DFT results

Q: What does r²SCAN give for Pd<sub>2</sub>Cd<sub>3</sub>In<sub>3</sub> in Amm2, No. 38?
A: The density is 8.928 g/cm³, the mean distance to the nearest neighbour is 2.793 Å, the lattice constant a is 8.893 Å, the lattice constant b is 3.795 Å, the lattice constant c is 9.859 Å and the mean distance from In to its 3 nearest neighbours is 2.807 Å.

Q: What does r²SCAN give for NiPt<sub>2</sub>Ag<sub>5</sub> in Cmmm, No. 65?
A: The density is 12.88 g/cm³, the mean distance to the nearest neighbour is 2.735 Å, the lattice constant a is 7.817 Å, the lattice constant b is 8.283 Å, the lattice constant c is 3.935 Å and the mean distance from Pt to its 12 nearest neighbours is 2.830 Å.

Task: estimate the HSE06 result for Ba<sub>2</sub>SbAs<sub>3</sub>P<sub>2</sub> in P1, No. 1.
Answer: density 5.027 g/cm³, mean distance to the nearest neighbour 2.558 Å, lattice constant a 5.030 Å, lattice constant b 7.234 Å, lattice constant c 7.292 Å and mean distance from As to its 2 nearest neighbours 2.409 Å

Q: What does r²SCAN give for Ta3NbW3 in Amm2?
A: The density is 16.54 g/cm³, the mean distance to the nearest neighbour is 2.778 Å, the lattice constant a is 4.558 Å, the lattice constant b is 4.559 Å, the lattice constant c is 22.94 Å and the mean distance from Ta to its 14 nearest neighbours is 3.004 Å.

Task: estimate the HSE06 result for GaB3N4 in P-43m.
Answer: density 4.631 g/cm³, mean distance to the nearest neighbour 1.644 Å, lattice constant a 3.842 Å, mean distance from Ga to its 4 nearest neighbours 1.812 Å and mean distance from B to its 4 nearest neighbours 1.620 Å

Task: estimate the r²SCAN result for Sc<sub>4</sub>Cu<sub>5</sub>Ag in Amm2, No. 38.
Answer: density 6.156 g/cm³, mean distance to the nearest neighbour 2.735 Å, lattice constant a 4.657 Å, lattice constant b 4.658 Å, lattice constant c 15.06 Å and mean distance from Ag to its 14 nearest neighbours 2.933 Å

Task: estimate the r²SCAN result for Hf<sub>2</sub>Zr<sub>2</sub>GaSi in C2, No. 5.
Answer: density 9.047 g/cm³, mean distance to the nearest neighbour 2.773 Å, lattice constant a 8.495 Å, lattice constant b 6.647 Å, lattice constant c 5.295 Å and β of the conventional cell 128.5 °

Task: estimate the r²SCAN result for MgHgTeSe in Pm.
Answer: density 5.758 g/cm³, mean distance to the nearest neighbour 2.669 Å, lattice constant a 6.264 Å, lattice constant b 4.475 Å, lattice constant c 8.879 Å and β of the conventional cell 90.14 °